Calculated properties

GeSi2N4 (space group P21/m), (100) surface, 13.5 Å film
functional: GGA-PBE
electron affinity (EA): 5.85 eV

Al1 B1 N2 (space group Cm), (010) face, thickness t = 4.0 Å
functional: HSE06@PBE
ionization energy: 5.68 eV

RbPbI3 (space group Pnma), (010) surface, 7.1 Å film
functional: GGA-PBEsol
average nearest-neighbor distance: 3.134 angstrom
film thickness (nucleus to nucleus): 7.505 angstrom
shortest interatomic distance: 2.884 angstrom

Ga1 In2 Se1 Te2 (space group P3m1), Ga-site Zn, 1 out of 4
functional: MACE-MPA-0 (machine-learned potential)
energy of substitution: 0.11 eV

Al1 In1 N4 Sc2 (space group R-3m), neutral vacancy on the Al sublattice, supercell size: 32 atoms
functional: GGA-PBEsol
remark: doubtful: the moment doesn't fit the electron count, so bands are partly filled on this k-mesh
calculated largest spacing between adjacent energy levels near the Fermi level: 1.427 eV
calculated E_gap (HOMO-LUMO): 0.000 eV

Pd1 Th1 (space group Pnma), Pd-site Ag, 1 out of 16
functional: PET-OMat-S (machine-learned potential)
energy of substitution: 1.48 eV

Ge2 S4 Sc2 Se1 (space group P3m1)
functional: DFT-LDA
direction-averaged hole mass mh (harmonic mean): 0.473 m_0

indium monoselenide, nanosheet
functional: GGA-PBE
unit-cell parameter a: 4.071 angstrom
z_max − z_min of the atomic positions: 5.373 angstrom